Simulation summary

At the DFT (r2SCAN) level, a neutral silicon vacancy in YCu2Si2 (space group I4/mmm) (Si-rich chemical potentials) shows a defect formation energy without geometry optimisation of 2.43 eV and a ΔM_tot of 0.0 Bohr magnetons.
According to DFT (r2SCAN), the (110) facet of Nd2NCl3 (space group Pbcn) (terminated by a half-occupied layer of Cl over Cl, from the bulk band edges) (remark: 4f levels left out) has a CBM depth below vacuum of 2.63 eV.
At the r2SCAN with HSE06 band edges level, silicon incorporated on the arsenic sublattice in NbO(AsO4) (space group P4/n) (growth conditions most conducive to defect formation) shows an E_form (E_F at midgap) of 0.75 eV.
According to r2SCAN with HSE06 band edges, Ge on As's site in wurtzite GaAs (space group P63mc) has an acceptor ionization energy (0/−) of 0.04 eV and a transition level ε(0/−) measured down from the CBM of 1.31 eV. In experiments on GaAs (F-43m), the defect level above the valence band is 0.04 eV (for Ge, acceptor, Ge on As site) and the defect level above the valence band is 0.0398 eV (for Ge, acceptor, extrapolated to zero concentration).